Al(N(CH₃)₂)2(ethylcyclopentadienyl) adsorbed on Al/Ru-terminated RuAl(110) by r2SCAN+rVV10//rev-vdW-DF2 (remark: the same calculation in rev-vdW-DF2 missed its lab check on binding energies; an adsorbate's ring lies on the surface, and has nearly left its metal; the slab's lower magnetic state isn't used) → harmonic Gibbs free energy of adsorption at 10 Pa and 200 °C -2.78 eV, harmonic Gibbs free energy of adsorption at 10 Pa and 300 °C -2.39 eV, harmonic Gibbs free energy of adsorption at 10 Pa and 400 °C -2.01 eV